crystal & space group & functional & colour CIELAB (L*) & colour CIELAB (a*) & colour CIELAB (b*) & colour CIELAB (C*) \\
\hline
Ca$_3$Si$_5$ & Fdd2, orthorhombic & r2SCAN & 72 & 0.00 & 1 & 1 \\
IrCuZn2 & I4/mmm & r2SCAN & 83 & 0.00 & 7 & 7 \\
Ti3GaB4 & Pmmm & r2SCAN & 76 & 1 & 6 & 7 \\
TiMo$_4$Al & C2/m, monoclinic & r2SCAN & 80 & 0.00 & 0.00 & 0.00 \\
NiRh$_4$CuAl$_2$ & P4/mmm, tetragonal & r2SCAN & 82 & 0.00 & 4 & 4 \\
Ti$_2$Mn$_3$Co & R$\bar{3}$m, rhombohedral & r2SCAN & 79 & 1 & 3 & 3 \\
LaIn5 & Immm & r2SCAN & 90 & 0.00 & 2 & 2 \\
Ag$_2$Br$_2$F & Pnma, orthorhombic & r2SCAN & 53 & 9 & 44 & 45 \\
HfV$_4$W & F$\bar{4}$3m, cubic & r2SCAN & 84 & -2 & 2 & 2 \\
TiVWIr & F$\bar{4}$3m, cubic & r2SCAN & 82 & 2 & -2 & 3 \\
RuSnSr4O8 & P4/mmm & r2SCAN & 46 & -6 & 1 & 6 \\
tantalum digermanide & P4/nmm, tetragonal & r2SCAN & 70 & 1 & -5 & 5 \\
Ta$_2$Nb$_5$Al & I4/mmm, tetragonal & r2SCAN & 83 & 3 & 12 & 12 \\
Y8Rh3Pt2 & Cmmm & r2SCAN & 76 & 1 & 14 & 14 \\
YSc4Cu5 & P4/mmm & r2SCAN & 70 & 3 & 13 & 13 \\
Mg$_5$Au$_2$Sn$_2$ & Cmce, orthorhombic & r2SCAN & 91 & 0.00 & 0.00 & 0.00 \\